C2Nb2S2SbTa (Pmm2), m/n superlattice, m = 1, n = 1
functional: LDA
density of states within about 0.4 eV of the Fermi level: 0.316 states/eV per atom